DFT results

crystal  space group  system  method  density of states within about 0.4 eV of the Fermi energy [states/eV per atom]
Sc2IrNi2Pt  C2/c  +2.25% shear strain between [001] and [010]  vdW-DF2  0.861